Simulation summary

compound, space group, functional, reflectivity at 450 nm [%], reflectivity at 550 nm [%], reflectivity at 633 nm [%], reflectivity at 650 nm [%]
La3RhC4, C2/m, r2SCAN, 35, 40, 50, 52
trigonal NbTiC, #156, r2SCAN, 45, 49, 52, 52